| Crystal | Case | Method | Contribution of bromine 4p atomic orbitals to the molecular orbital holding the excess electron in the dissociated anion [%] | Contribution of gallium 4s atomic orbitals to the molecular orbital holding the excess electron in the dissociated anion [%] | Contribution of gallium 4p atomic orbitals to the molecular orbital holding the excess electron in the dissociated anion [%] | Fraction of the fragmented anion's excess-electron orbital lying outside the occupied free-atom shells [%] | Excess-electron orbital RMS radius, dissociated anion [Å] |
|---|---|---|---|---|---|---|---|
| gaseous GaBr3(OMe2) | name: tribromo(dimethyl ether)gallium | ωB97M-V//ωB97X-D3(BJ) | 40 | 34 | 21 | 5 | 2.2 |